Simulation summary

Crystal, Symmetry, System, Theory, Volume per atom [Å³/atom]
Zn2InAl3O8, Cm, +2% uniaxial strain along [100], PBEsol+D3(BJ), 10
stannite Cu2CdSnTe4, -, under 0.5 GPa, DFT (PBEsol), 29
Mg2CdZnO4, P4/mmm, -1% biaxial strain in the (100) plane, PW91, 11
BaSrZr2O6, "P4/mmm, no. 123", under 3 GPa, MACE-MPA-0+D3(BJ) (machine-learned potential), 15
PtPdGeSi, "Pm, no. 6", -, PET-OMAD-S (machine-learned potential), 15
Ge2Si5C5, P3m1, -, rev-vdW-DF2, 14
Na12Au2CuAgO8, "Amm2, no. 38", -, DFT (PBE), 18
Sc5N4P, "C2/m, no. 12", "ε_[010] = -1.5%, uniaxial", PET-OMAD-S (machine-learned potential), 12
SbVC2, "P6_3mc, no. 186", -, PET-MAD-S 1.6 (machine-learned potential), 14
CsAuBr2Cl, "Cm, no. 8", -, DFT (PBE), 36
MgZnO2, "P3m1, no. 156", under 10 GPa, DFT (PBE), 11
TiTaAlC, P63mc, -, MACE-MPA-0 (machine-learned potential), 14